DFT results

MnHgSeTe (P3m1) / HSE06 (remark: not the ground state) / computed Eg: 0.00 eV
VMnB2 (Amm2, #38) / PBE / density of electronic states g(E) within roughly 0.2 eV on either side of the Fermi level: 0.641 states/eV per atom / mean Fermi velocity ⟨vF⟩: 2.775 10⁵ m/s / spin polarization near EF: 35.05 % / largest atomic spin magnetic moment: 1.526 μB
Si4GeC3 (P-43m, #215), substitutional N on the Ge site, sublattice concentration 1/4 / PBEsol / cell length a: 4.563 Å / mean dopant-site bond length (CN = 4): 1.923 Å / change in average atomic volume: -5.649 %
KCl (Pm-3m, #221), substitutional Rb on the K site, sublattice concentration 1/16 / LDA / cell length a: 3.637 Å / mean dopant-site bond length (CN = 8): 3.189 Å / change in average atomic volume: 0.914 %
BiSb3Te4Se2, sheet / PBEsol / mixing enthalpy ΔH_mix with respect to BiSb3Te6 and BiSb3Se6 in the same 2D structure: 12.02 meV/atom
CuAu-ordered Ga2AsP / PBE+D3(BJ) / bulk modulus B: 77 GPa
Nb2S3Se (P3m1, #156), neutral Se vacancy, 24-atom host supercell, chemical potentials taken from the elemental phases / PBE+D3(BJ) / defect formation energy: 2.20 eV
Ti2IrCo (P4/mmm, #123), neutral Co-on-Ti antisite defect, 32 atoms per supercell / PBE / density of electronic states g(E) within roughly 0.4 eV on either side of the Fermi level: 0.825 states/eV per atom
CsNa2BO3 (Pmmn), (100) surface, 8.8 Å film / HSE06@PBE / ionization energy: 5.36 eV
KMgBi (P4/nmm, #129), (100) surface, slab thickness = 9.7 Å / r2SCAN / EA: 2.63 eV
BiSbTe3 (C2/m, #12), 2D sheet, 2L / PBE+D3(BJ) / ionization energy: 4.80 eV
FeCoAs2 (Pmn21, #31), (100) surface, slab thickness = 6.8 Å / PBEsol (remark: doubtful) / surface energy per unit area: 1.92 J/m^2